| crystal | space group | system | theory | remark | result |
|---|---|---|---|---|---|
| zircon-type HfSiO4 | - | substitutional F on the O site neighboring a Si-on-Hf antisite, charge 0, spin 1/2, about C1 symmetry, nucleus: O with 2 Si at 1.66 to 1.74 Å and 1 Hf at 2.35 Å, 1.74 Å from the atom with the most spin | PBEsol on HSE06 geometries | - | ¹⁷O A_iso -76.8 MHz; uniaxial hyperfine constant b of the oxygen-17 nucleus (A∥ = a + 2b) -7.95 MHz; ¹⁷O quadrupolar coupling constant CQ -4.66 MHz; Voronoi atomic spin population ρ 0.054 electrons |
| monoclinic HfO2 | - | substitutional Si on the Hf site neighboring substitutional Ta on the Hf site, charge 0, spin 1/2, about C1 symmetry, nucleus: O with 1 Si at 1.67 Å and 2 Hf at 2.11 to 2.17 Å, 1.67 Å from the atom with the most spin | DD-PBE0 on HSE06 geometries | - | ¹⁷O A_iso -50.5 MHz; uniaxial hyperfine constant b of the oxygen-17 nucleus (A∥ = a + 2b) -9.30 MHz; ¹⁷O quadrupolar coupling constant CQ -2.98 MHz; Voronoi atomic spin population ρ 0.055 electrons |
| θ-Al2O3 | - | substitutional Hf on the Al site neighboring substitutional Mg on the Al site, charge -1, spin 1/2, on the Al site with 6 O at a mean 1.93 Å and the Al site with 6 O at a mean 1.93 Å, about C1 symmetry, nucleus: O with 2 Al at 1.75 to 1.82 Å and 1 Hf at 2.05 Å, 2.05 Å from the atom with the most spin | DD-PBE0 on HSE06 geometries | - | ¹⁷O A_iso -30.9 MHz; uniaxial hyperfine constant b of the oxygen-17 nucleus (A∥ = a + 2b) -8.54 MHz; ¹⁷O quadrupolar coupling constant CQ -1.26 MHz; Voronoi atomic spin population ρ 0.080 electrons |
| baddeleyite (ZrO2) | - | substitutional Ga on the Zr site neighboring substitutional Ta on the Zr site, charge -1, spin 1/2, about C1 symmetry, nucleus: O with 1 Ta at 2.02 Å and 2 Zr at 2.11 to 2.15 Å, 2.02 Å from the atom with the most spin | DFT-HSE06 | - | ¹⁷O A_iso 3.56 MHz; uniaxial hyperfine constant b of the oxygen-17 nucleus (A∥ = a + 2b) -2.70 MHz; ¹⁷O quadrupolar coupling constant CQ -1.53 MHz; quadrupole asymmetry parameter 0.47; Voronoi atomic spin population ρ 0.025 electrons |
| anatase TiO2 | - | substitutional F on the O site neighboring substitutional N on the O site, charge +1, spin 1/2, about Cs symmetry, nucleus: O with 3 Ti at 1.81 to 2.06 Å, 2.55 Å from the atom with the most spin | r2SCAN on HSE06 geometries | this charge is never the stable one; in a test radical the isotropic part was over 25% off the all-electron value | ¹⁷O A_iso -1.80 MHz; uniaxial hyperfine constant b of the oxygen-17 nucleus (A∥ = a + 2b) -1.70 MHz |
| α-quartz SiO2 | P3221 | substitutional As on the Si site neighboring substitutional Ga on the Si site, charge -1, spin 1/2, about C1 symmetry, nucleus: O with 1 Si at 1.62 Å and 1 As at 1.88 Å, 1.88 Å from the atom with the most spin | DFT-HSE06 | this charge is never the stable one | ¹⁷O A_iso -97.3 MHz; uniaxial hyperfine constant b of the oxygen-17 nucleus (A∥ = a + 2b) -43.8 MHz; Voronoi atomic spin population ρ 0.250 electrons; s contribution to the site's PAW-sphere spin magnetisation 0.012 electrons; p-projected spin magnetization within the atom's PAW sphere 0.212 electrons |
| ordered Hf0.5Zr0.5O2 | Pc | substitutional Al on the Hf site neighboring substitutional Si on the Hf site, polar orthorhombic phase, Hf and Zr in alternate (001) planes, charge 0, spin 1/2, about C1 symmetry, nucleus: O with 1 Al at 1.83 Å and 1 Zr at 2.15 Å, with the most spin | DD-PBE0 on HSE06 geometries | a lower, rearranged state exists | ¹⁷O A_iso -43.1 MHz; uniaxial hyperfine constant b of the oxygen-17 nucleus (A∥ = a + 2b) -107 MHz; ¹⁷O quadrupolar coupling constant CQ -11.2 MHz; Voronoi atomic spin population ρ 0.679 electrons |
| cubic Y2O3 | Ia-3 | Co on Y's site, charge +2, spin 3, on the Y site with 6 O at a mean 2.28 Å, about C1 symmetry, nucleus: O with 1 Co at 1.83 Å and 3 Y at 2.40 to 2.46 Å, 1.83 Å from the atom with the most spin | DD-PBE0 on HSE06 geometries | a lower, rearranged state exists | ¹⁷O A_iso -12.4 MHz; uniaxial hyperfine constant b of the oxygen-17 nucleus (A∥ = a + 2b) -3.30 MHz; ¹⁷O quadrupolar coupling constant CQ -3.26 MHz; Voronoi atomic spin population ρ 0.373 electrons |
| β-Ga2O3 | C2/m | Au on Ga's site, charge -1, spin 1/2, on the Ga site with 6 O at a mean 2.00 Å, about C1 symmetry, nucleus: O with 2 Ga at 1.81 to 1.91 Å and 1 Au at 2.15 Å, 2.15 Å from the atom with the most spin | DFT-HSE06 | - | ¹⁷O A_iso -66.5 MHz; uniaxial hyperfine constant b of the oxygen-17 nucleus (A∥ = a + 2b) -21.4 MHz; ¹⁷O quadrupolar coupling constant CQ 5.38 MHz; quadrupole asymmetry parameter 0.35; Voronoi atomic spin population ρ 0.125 electrons; s contribution to the site's PAW-sphere spin magnetisation 0.008 electrons |
| hexagonal La2O3 | - | substitutional Y on the La site neighboring substitutional Y on the La site, charge -1, spin 1/2, about C1 symmetry, nucleus: O with 1 Y at 2.27 Å and 3 La at 2.33 to 2.46 Å, 4.62 Å from the atom with the most spin | PBEsol on HSE06 geometries | the defect's images may have set the spin's place | ¹⁷O A_iso -0.48 MHz; uniaxial hyperfine constant b of the oxygen-17 nucleus (A∥ = a + 2b) -2.47 MHz; ¹⁷O quadrupolar coupling constant CQ 0.77 MHz; Voronoi atomic spin population ρ 0.047 electrons |
| bixbyite In2O3 | Ia-3 | Ga on In's site next to interstitial O, charge +1, spin 1/2, on the In site with 6 O at a mean 2.19 Å, about C1 symmetry, nucleus: O with 1 Ga at 1.96 Å and 3 In at 2.18 to 2.29 Å, 2.57 Å from the atom with the most spin | r2SCAN on HSE06 geometries | in a test radical the isotropic part was over 25% off the all-electron value | ¹⁷O A_iso -7.47 MHz; uniaxial hyperfine constant b of the oxygen-17 nucleus (A∥ = a + 2b) -6.80 MHz |
| MgO | - | substitutional Ag on the Mg site, charge +2, spin 1/2, about D4h symmetry, nucleus: O with 5 Mg at 2.11 to 2.13 Å and 1 Ag at 2.17 Å, 2.17 Å from the atom with the most spin, mean of 2 alike | DD-PBE0 on HSE06 geometries | - | ¹⁷O A_iso -58.5 MHz; uniaxial hyperfine constant b of the oxygen-17 nucleus (A∥ = a + 2b) -42.3 MHz; ¹⁷O quadrupolar coupling constant CQ -5.51 MHz; Voronoi atomic spin population ρ 0.249 electrons |
| ZrSiO4 | I41/amd | La on Zr's site, charge +1, spin 1, about C1 symmetry, nucleus: O with 1 Si at 1.60 Å, 1 Zr at 2.14 Å and 1 La at 2.44 Å, 2.43 Å from the atom with the most spin | r2SCAN on HSE06 geometries | the defect's images may have set the spin's place; in a test radical the isotropic part was over 25% off the all-electron value | ¹⁷O A_iso -5.16 MHz; uniaxial hyperfine constant b of the oxygen-17 nucleus (A∥ = a + 2b) -8.75 MHz |
| C | Fd-3m | O on C's site next to O on C's site, charge -1, spin 1/2, about Cs symmetry, nucleus: O with 2 C at 1.38 Å, part of the defect, 2.04 Å from the atom with the most spin | r2SCAN on HSE06 geometries | in a test radical the isotropic part was over 25% off the all-electron value | ¹⁷O A_iso -153 MHz; uniaxial hyperfine constant b of the oxygen-17 nucleus (A∥ = a + 2b) -15.4 MHz |
| ZnO | - | substitutional Cu on the Zn site neighboring substitutional In on the Zn site, charge +1, spin 1/2, about C1 symmetry, nucleus: O with 4 Zn at 1.96 to 1.97 Å, 5.03 Å from the atom with the most spin | DD-PBE0 on HSE06 geometries | - | ¹⁷O A_iso -1.23 MHz; uniaxial hyperfine constant b of the oxygen-17 nucleus (A∥ = a + 2b) -0.56 MHz; ¹⁷O quadrupolar coupling constant CQ -0.42 MHz; Voronoi atomic spin population ρ 0.003 electrons |